[r²SCAN] BaZn(SeO4)2 (space group R-3): average Bader charge of Ba = 1.70 e, average Bader charge of Zn = 1.48 e, average Bader charge of Se = 2.94 e, average Bader charge of O = -1.13 e
[r²SCAN] Ca3Cu2Al3 (space group Pnma, No. 62): formation energy from the elements = -0.23 eV atom⁻¹
[r²SCAN+rVV10] ordered Rb2.5Na0.5As (space group P63/mmc, No. 194): electron occupation of the 4p subshell per rubidium atom = 6.0, band center ε_4p − E_VBM of occupied Rb states = -12.19 eV, electron occupation of the 4s subshell per arsenic atom = 1.8, band center ε_4s − E_VBM of occupied As states = -8.54 eV, electron occupation of the 4p subshell per arsenic atom = 4.7, band center ε_4p − E_VBM of occupied As states = -0.40 eV
[r²SCAN] Ba2AuAl3 (space group Fmmm, No. 69): mean Bader basin volume V_Bader of Ba = 30.3 Å3, mean Bader basin volume V_Bader of Au = 40.4 Å3, mean Bader basin volume V_Bader of Al = 27.2 Å3
[r²SCAN] Au3AlSn (space group C2/m, No. 12): shortest Au–Al distance = 2.51 Å, shortest Au–Sn distance = 2.79 Å
[r²SCAN+rVV10] K2UO2Br4 (space group C2/m, No. 12): density of states effective mass for electrons = 39 m_e, effective density of states in the conduction band at 300 K = 6e+21 cm^-3, energy difference between the first and second conduction bands = 0.02 eV, hole mass = 2.3 m_e, DOS effective mass m*_DOS (holes) = 13 m_e, effective DOS Nv (T = 300 K) = 1.1e+21 cm^-3
[r²SCAN] ZrTiAs (space group Pnma, No. 62): formation energy from the elements = -1.10 eV atom⁻¹
[r²SCAN] LaCuAgIn (space group F-43m): density of electronic states at εF = 0.35 per eV per atom
[r²SCAN] SrLaNi2P2 (space group P-3m1): barycentre of the filled part of the P 3p band referenced to the Fermi energy = -3.28 eV
[HSE] C12H15ClN2O5 (space group P-1, No. 2): computed electronic band gap = 4.34 eV
[r²SCAN+rVV10] Rb2KMg2Cl7 (space group I4/mmm, No. 139): average Bader charge of Rb = 0.87 e, average Bader charge of K = 0.89 e, average Bader charge of Mg = 1.74 e, average Bader charge of Cl = -0.87 e
[r²SCAN] PtCrHfO6 (space group P42nm, No. 102): in-plane (ab) hole effective mass = 1.1 m_e, hole eff. mass (c direction) = 2.1 m_e